{"compound": "amorphous InGaZnO4", "system": "metal with a share of the trapped electrons at interstitial H (charge -1; with two electrons trapped on metals)", "method": "HSE06 on r2SCAN geometries", "remark": "such values missed their lab check; a learned potential made the glass; some sites may ionize in a larger cell; some sites include a lasting rearrangement of the glass; most sites are probably less stable than at charge +1", "gallium-71 quadrupolar coupling magnitude C_Q averaged across 18 sites where the atom is gallium [MHz]": 20.6, "⁷¹Ga nuclear quadrupole coupling constant C_Q (smallest absolute value, 18 sites with Ga in that position) [MHz]": 7.5, "maximum absolute ⁷¹Ga quadrupolar coupling constant C_Q among 18 sites where that atom is Ga [MHz]": 36.6, "std. dev. (1σ) of abs(C_Q) for ⁷¹Ga over 18 sites where the atom is Ga [MHz]": 6.9}